Q: What does rev-vdW-DF2 give for SnTaSe₂ [P6₃/mmc]?
A: The formation energy is -0.65 eV per atom.

Q: What does r²SCAN give for ThFe₂P₂ [P3₂21]?
A: The formation energy is -0.81 eV per atom.

Q: What does r²SCAN give for Pb3SeS2 [I4/mmm]?
A: The formation energy is -0.66 eV per atom.

Q: What does r2SCAN+rVV10 give for BaAgBiSe3 [P21/m]?
A: The formation energy is -1.03 eV per atom.

Q: What does r2SCAN+U give for Ag₂Ni₃Mn₃FePd(PO₄)₆ [C2]?
A: The formation energy is -2.02 eV per atom.

Task: estimate the r²SCAN result for Ag2ZnSiO4 [C2221].
Answer: formation energy -1.59 eV per atom

Task: estimate the r²SCAN result for GdMnNi2Cu2 [Cmmm].
Answer: formation energy -0.24 eV per atom

Task: estimate the r²SCAN result for PdPtSe₂ [Pmmm].
Answer: formation energy -0.37 eV per atom

Q: What does r²SCAN give for Lu₂Ta₃N₄ [P6₃/mmc]?
A: The formation energy is -1.37 eV per atom.

Task: estimate the r²SCAN result for InMoN₂ [P3m1].
Answer: formation energy -0.27 eV per atom

Q: What does r²SCAN give for FePdP [P4/nmm]?
A: The formation energy is -0.38 eV per atom.

Task: estimate the r²SCAN result for ZnVO3 [Cc].
Answer: formation energy -2.18 eV per atom

Task: estimate the SCAN result for ZnSn₂TeO₈ [C2/m].
Answer: formation energy -1.53 eV per atom

Q: What does r²SCAN give for La₃Ir [Pnma]?
A: The formation energy is -0.54 eV per atom.

Task: estimate the r2SCAN+rVV10 result for ternary skutterudite Ge₃Ir₂Se₃ [R-3].
Answer: formation energy -0.52 eV per atom

Q: What does HSE06 give for Na₂Cd₃SnO₆ [P3₁12]?
A: The formation energy is -1.39 eV per atom.

Q: What does r2SCAN+rVV10 give for AgBi₄Cu₃O₄Se₄ [P-42m]?
A: The formation energy is -0.75 eV per atom.

Task: estimate the r²SCAN result for BaSn₂ [P-3m1].
Answer: formation energy -0.70 eV per atom

Q: What does r²SCAN give for GeSi₈C₉ [Imm2]?
A: The formation energy is -0.22 eV per atom.

Q: What does r²SCAN give for Bi2O2Te [P-3m1]?
A: The formation energy is -0.84 eV per atom.

Q: What does HSE06 give for VO [P63/mmc]?
A: The formation energy is -2.45 eV per atom.
Experiment gives VO (face-centred cubic, Fm-3m) a formation enthalpy of -431.8 kJ/mol (298 K).

Q: What does r²SCAN give for Rb8Ta6O19 [I4/m]?
A: The formation energy is -2.76 eV per atom.

Task: estimate the r2SCAN+rVV10 result for In₅As₃P₂ [Imm2].
Answer: formation energy -0.35 eV per atom

Q: What does r2SCAN+rVV10 give for Sr3NdGe4O12 [Im-3m]?
A: The formation energy is -2.55 eV per atom.